1. PdSi [Pmmn]: WC density of states within about 0.2 eV of the Fermi level 0.246 states/eV per atom, mean Fermi velocity 7.284 10⁵ m/s
2. trigonal ordered GaTe₀.₂₅Se₀.₇₅ [P3m1, trigonal], Cl-on-Te substitution, on 1 of 4 sublattice sites: PBE+D3(BJ) substitution energy -0.22 eV
3. monoclinic Ga₄PAs₂Sb [Cm, monoclinic]: PET-OMat-S (machine-learned potential) (remark: without LO-TO splitting) highest zone-center phonon frequency 330 cm-1
4. monoclinic Hf₆C₅ (110) [C2/m, monoclinic], 4.7-Å-thick slab: r²SCAN work function 3.10 eV